First-principles data

## Mg2SBr2 (R-3m)
r²SCAN+rVV10 shifted to the HSE06 gap results
refractive index perpendicular to the c axis at 589 nm: 2.05
c-axis refractive index at 589 nm: 2.02

## MgTiZn2 (P4/mmm)
DFT-r2SCAN results
imaginary part of the dielectric constant due to interband transitions at 3 eV: 22
imaginary part of the dielectric constant due to interband transitions at 5 eV: 5.3

## Nb4CuGaC2 (P-6m2)
DFT-r2SCAN results
C_abs/V of a small sphere in water (400–700 nm): 12 μm²/μm³
C_abs/V of a small sphere in water (700–1350 nm): 4.7 μm²/μm³

## YScSb (P4/nmm)
DFT-r2SCAN results
Sb NQR frequency ν_NQR (highest line): 12.0 MHz

## IrGe2 (Cmce)
DFT-r2SCAN results
density of states at the Fermi level: 0.34 per eV per atom

## BaCa2Sb2 (P-3m1)
r²SCAN+rVV10 results
bulk/shear modulus ratio: 1.75
longitudinal acoustic velocity: 3.83 km/s
vt: 2.18 km/s
mean sound velocity vm: 2.42 km/s
Debye temp.: 214 K
glass limit of κ_lat: 0.40 W m-1 K-1

## La3Co2Sn7 (Cmmm)
DFT-r2SCAN results
La 5d contribution to N(EF) in states per eV per La atom: 0.53
La 4f contribution to N(EF) in states per eV per La atom: 0.12
Co 3d contribution to N(EF) in states per eV per Co atom: 1.23
Sn 5s contribution to N(EF) in states per eV per Sn atom: 0.055
Sn 5p contribution to N(EF) in states per eV per Sn atom: 0.30

## CaNb2O6 (Pbam)
DFT-r2SCAN results
hole eff. mass (c direction): 1.6 m_0
effective hole mass parallel to b: 2.9 m_0
hole effective mass along the a axis: 6.2 m_0

## C22H14Cl2F4N6O2Zn (C2)
r²SCAN+rVV10 results
effective hole mass parallel to b: 4.1 m_0
hole effective mass along the a axis: 28 m_0

## AgNb(PO4)2 (C2/m)
DFT-r2SCAN results
shortest P–O bond length: 1.48 Å
shortest Nb–O bond length: 1.94 Å
shortest Ag–O bond length: 2.13 Å

## orthorhombic perovskite BaTiO3
DFT-r2SCAN results
density: 5.95 g/cm3
expt.: BaTiO3 (perovskite, P4mm): density = 6.02 g/cm³

## Sr3UO6 (P21/c)
DFT-r2SCAN results
elastic stiffness constant C44: 49.6 GPa
elastic stiffness constant C55: 43.4 GPa
elastic stiffness constant C66: 42.3 GPa
elastic stiffness constant C15: -2.3 GPa
elastic stiffness constant C25: -11.2 GPa
elastic stiffness constant C35: 14.0 GPa

## Ca2BiTaO6 (Cmc2_1)
r²SCAN shifted to the HSE06 gap+SOC results
refractive index extrapolated to infinite wavelength: 1.98
clamped-ion dielectric permittivity ε(∞): 3.91
refractive index n (λ = 589 nm): 2.03
long-wavelength Δn: 0.105
Δn(589 nm): 0.119
Abbe no.: 28

## Ca2Zn7Al (P-4m2)
DFT-r2SCAN results
imaginary part of the dielectric constant due to interband transitions at 3 eV: 9.5
imaginary part of the dielectric constant due to interband transitions at 5 eV: 4.6

## Dy2Cu12Ga5 (R-3m)
DFT-r2SCAN results
remark: metallic, and in good metals electrons carry most of the heat
bulk/shear modulus ratio: 2.42
longitudinal acoustic velocity: 4.66 km/s
vt: 2.40 km/s
mean sound velocity vm: 2.69 km/s
Debye temp.: 331 K
glass limit of κ_lat: 0.90 W m-1 K-1

## Ag2NiCr2Se6 (C2/m)
DFT-r2SCAN results
magnetic moment: 0.0 μB per atom